DFT results

A Sn_Hf-C_O pair in baddeleyite-type HfO₂ (on the O site with 3 Hf neighbours at a mean 2.08 Å, net spin 1 μB at charge +1 and 2 μB at charge 0) was studied in r2SCAN (remark: one charge is never the lowest (negative U); the spin is unsure; such energies were too low in their lab check), where its vertical electron photoionization energy of the defect in charge state 0 equals 4.52 eV.